Simulation summary

Formula & System & Theory & Remark & Standard reduction potential vs SHE [V] \\
\hline
aqueous half-reaction [Ce(C5H7O2)(H2O)6]³⁺ + H2O + e⁻ ⇌ [Ce(C5H7O2)(H2O)7]²⁺ & ligand, in any protonation state: acetylacetonate & LC-ωPBE-D3(BJ)/SMD//B3LYP-D4 with no outer waters and a literature proton hydration energy & the same calculation in ωB97M-V/SMD missed its lab check; the method's mean absolute error on like measurements is 0.44 V & 2.36 \\
the aqueous half-reaction [TiCl4(H2O)2] + e⁻ ⇌ [TiCl4(H2O)2]⁻ & - & ωB97M-V/C-PCM//B3LYP-D4 with no outer waters and a literature proton hydration energy & the same calculation in ωB97M-V/SMD missed its lab check & 1.00 \\
aqueous redox couple [PtCl2(OH)4]²⁻/[PtCl2(OH)2]²⁻, written as [PtCl2(OH)4]²⁻ + 2 H⁺ + 2 e⁻ ⇌ [PtCl2(OH)2]²⁻ + 2 H2O & - & PBE0-D3(BJ)/SMD//B3LYP-D4 with 12 explicit outer waters & the method's mean absolute error on like measurements is 0.19 V & 1.03 \\
half-cell reaction [TiOCl(H$_{2}$O)$_{4}$]⁺ + H⁺ + e⁻ → [TiCl(OH)(H$_{2}$O)$_{4}$]⁺ in water & - & ωB97M-V/SMD//B3LYP-D4 with no outer waters & this method missed its lab check; the method's mean absolute error on like measurements is 0.49 V & 0.32 \\
aqueous half-reaction [SbOF$_{3}$(OH)$_{2}$]²⁻ + 2 H⁺ + 2 e⁻ → [SbF$_{3}$(OH)$_{2}$]²⁻ + H$_{2}$O & - & r²SCAN-D4/SMD//B3LYP-D4 with 12 explicit outer waters & the method's mean absolute error on like measurements is 0.30 V; a structure keeps a stray imaginary mode & 0.46 \\
reduction half-reaction of [Cu(C$_{6}$H$_{8}$N$_{3}$O$_{2}$)(H$_{2}$O)$_{4}$]⁺ in aqueous solution, [Cu(C$_{6}$H$_{8}$N$_{3}$O$_{2}$)(H$_{2}$O)$_{4}$]⁺ + e⁻ → [Cu(C$_{6}$H$_{8}$N$_{3}$O$_{2}$)(H$_{2}$O)] + 3 H$_{2}$O & ligand, in any protonation state: L-histidinate & PBE0-D3(BJ)/SMD//B3LYP-D4 with no outer waters and a literature proton hydration energy & the same calculation in ωB97M-V/SMD missed its lab check; the method's mean absolute error on like measurements is 0.38 V & 0.12 \\
the aqueous half-reaction [Cu(C6H4O2)2]²⁻ + e⁻ ⇌ [Cu(C6H4O2)2]³⁻ & ligand, in any protonation state: catecholate & r²SCAN-D4/SMD//B3LYP-D4 with 12 explicit outer waters & the method's mean absolute error on like measurements is 0.30 V & -1.06 \\
2-electron reduction of aqueous [Sn(C$_{6}$H$_{4}$O$_{2}$)(OH)$_{3}$(H$_{2}$O)]⁻ to [Sn(C$_{6}$H$_{4}$O$_{2}$)(OH)]⁻ with uptake of 2 H⁺ and loss of 3 H$_{2}$O & ligand, in any protonation state: catecholate & DLPNO-CCSD(T)/CBS//B3LYP-D4 plus ωB97M-V/SMD solvation with no outer waters & the same calculation in ωB97M-V/SMD missed its lab check; the method's mean absolute error on like measurements is 0.29 V & 0.21 \\